Calculated properties

SnZnSSe (space group R3m), nanosheet, 1 layer by rSCAN => theoretical Eg (direct) 2.445 eV
Sc3Zr (space group P-6m2), Hf_Zr, 1 in 9 by r²SCAN+SOC (remark: doubtful: it includes the strain energy of another functional's geometry) => energy of substitution 0.02 eV
Cu2Ga2Se3Te (space group C2), Hg_Ga, 1 in 8 by DFT-PBEsol => theoretical ε(lowest unoccupied) − ε(highest occupied) 0.000 eV
CaBiSbO4 (space group Cm) by DFT-PBEsol => transverse acoustic velocity vT in polycrystalline form 2.070 km/s, Debye temperature from elastic wave velocities 269.6 K
Sc6IrSb2 (space group P-62m) by HSE12 => theoretical bandgap energy 0.00 eV
CrMn2Co (space group P4/mmm) by DFT-PBEsol (remark: doubtful) => electronic DOS in a window of about ±0.4 eV centered on the Fermi energy 0.680 states/eV per atom, spin polarization near EF 36.22 %, maximum spin magnetic moment on a single atom 2.321 μB
Pb2SSe (space group Cm), H_i^{0}, 36-atom cell, from the pure elements by PET-MAD-S 1.6 (machine-learned potential) => formation enthalpy 1.16 eV
Mg3HfZr12 (space group P4/mmm), Mg_Zr^{0} (site 5 of 5), 32-atom cell, from the pure elements by DFT (r2SCAN) => formation enthalpy 0.37 eV
Ni5Ge (space group C2/m), (100)-oriented surface, 11.0 Å film by DFT (r2SCAN) => magnetic moment per atom 0.35 μB per atom
InCrO2 (space group R-3m) by hybrid DFT (HSE06) => theoretical ε(lowest unoccupied) − ε(highest occupied) 0.068 eV, maximum spin magnetic moment on a single atom 2.899 μB
RhCu5 (space group P4/mmm), (101) surface, 10.0 Å film by hybrid DFT (HSE06) => electronic DOS in a window of about ±0.2 eV centered on the Fermi energy 0.362 states/eV per atom
Cs2LiYI6 (space group Fm-3m), V_Cs^{0}, 40-atom cell by DFT (LDA) => theoretical largest spacing between adjacent energy levels near the Fermi level 2.885 eV, theoretical ε(lowest unoccupied) − ε(highest occupied) 0.000 eV